Calculated properties

compound, space group, system, experiment, theory, remark, result
calcium disilicide, P4332, "neutral Va_Ca, 24-atom supercell", -, LDA, -, largest spin moment on one atom 0.000 μB
LiSr2Ge3, Pnnm, "neutral Sr vacancy (11-fold site), 48-atom cell, from the pure elements", -, MACE-MPA-0 (machine-learned potential), -, formation energy 2.31 eV
SnGe2S2Se3Te, -, freestanding sheet, -, HSE06, doubtful: this k-mesh is coarse for a metal, work function 5.54 eV
β-tin, -, "(001)-oriented surface, 8.9 Å thick layer", "Sn (I41/amd): mean surface energy = 0.673 J/m² (at melting point, in vacuum, zero creep)", SevenNet-l3i5 (machine-learned potential), -, surface energy 0.32 J/m2
ordered Mg0.8Zn0.2O, R-3m, "F_O (site 3 of 3), F doping level: 20%", -, LDA, -, calculated widest gap near the Fermi level 0.535 eV; calculated gap between filled and empty levels 0.000 eV
SnSi4Ge11, Pm, -, -, r²SCAN, -, calculated band gap 0.22 eV
TlMo3Te3, P63/m, "(0001)-oriented surface, 9.1 Å thick layer", -, GGA-PBEsol, -, calculated band gap 0.18 eV
NiPdSi2, P21/m, "(001)-oriented surface, 5.8 Å thick layer", -, GGA-PBEsol, -, mean distance to the nearest neighbour 2.300 Å; distance between the film's outermost nuclei 4.640 Å; shortest distance between two atoms 2.260 Å
Zr2CSi, Pmc21, -, -, r²SCAN, -, density of states within about 0.4 eV of the Fermi level 0.283 states/eV per atom
InGaSSe, R3m, "sheet, 2 layers", -, r²SCAN+D4, -, calculated smallest direct gap 1.609 eV
GeSi6C, Pm, "Sb substituting for Ge, 1 in 4", -, PET-MAD-S 1.6 (machine-learned potential), -, substitution energy 0.80 eV
ordered Si0.5Ge2.5N4, I-4, -, -, GGA-PBE, -, density 5.282 g/cm³; mean distance to the nearest neighbour 1.821 Å; lattice constant a 6.835 Å; lattice constant c 6.772 Å; mean distance from Si to its 4 nearest neighbours 1.767 Å; mean distance from Ge to its 4 nearest neighbours 1.863 Å
MoTa2C3, C2/m, -, -, PET-MAD-S 1.6 (machine-learned potential), -, formation energy -0.48 eV/atom
potassium aluminum molybdate, P-3m1, "neutral Va_Mo, pure-element reservoirs, 36-atom supercell", -, GGA-PBE, -, formation energy 12.10 eV
ordered GaSe0.5S0.5, R3m, "freestanding sheet, 2 ML", -, HSE06@PBE, -, calculated smallest direct gap 2.499 eV
K4Sn3Si9P12, Pm, -, -, GGA-PBE, -, volume 25.1 Å³/atom